First-principles data

Compound & Symmetry & Functional & Result \\
\hline
Ca3Mg2V3O12 & I41/acd & r²SCAN+U & modulus of rigidity 62.0 GPa; E 158 GPa; Poisson ratio 0.27; ρ 3.56 g cm⁻³; B 117 GPa; universal anisotropy index A^U 0.11 \\
BaSiAs2O8 & C2/m & DFT (r2SCAN) & volume 13 Å3/atom \\